Calculated properties

Compound, Space group, Method, Elastic constant C44 [GPa], Poisson's ratio (Hill average), Longitudinal speed of sound in a polycrystal [km/s], Transverse speed of sound in a polycrystal [km/s], Elastic Debye temperature [K]
tetragonal Nb3Mo2Cu, "P4/mmm, #123", PET-OMat-S (machine-learned potential), 43.78, 0.361, 5.441, 2.536, 334.2
trigonal Fe3Co3Cu4, "P3m1, #156", EAM (force field), 34.28, 0.363, 4.850, 2.248, 332.5